Calculated properties

formula, symmetry, functional, result
C₁₉H₁₄Cl₂N₂O, P1̄, r²SCAN+rVV10, mean Bader effective charge QB of C 0.11 e; mean Bader effective charge QB of H 0.16 e; mean Bader effective charge QB of O -1.22 e; mean Bader effective charge QB of N -1.29 e; mean Bader effective charge QB of Cl -0.24 e
PdF₂, P2₁/c, r²SCAN+rVV10, mean Bader effective charge QB of Pd 1.18 e; mean Bader effective charge QB of F -0.59 e
TiNbPt₂, P4/mmm, r2SCAN, occupation n_3d per Ti atom 2.8; Ti 3d-band center vs. EF (occupied states) -2.14 eV; occupation n_4d per Nb atom 4.2; Nb 4d-band center vs. EF (occupied states) -2.55 eV; occupation n_5d per Pt atom 8.8; Pt 5d-band center vs. EF (occupied states) -4.19 eV
SrCu2O4, I41/a, r²SCAN shifted to the HSE06 gap, "static refractive index n(0) 2.52; high-frequency dielectric constant ε∞ 6.36; n(589 nm) 2.88; Δn (long-wavelength limit) 0.569; birefringence value (Δn) at λ = 589 nm 0.800; E_onset (direct absorption, α = 1/μm) 2.42 eV"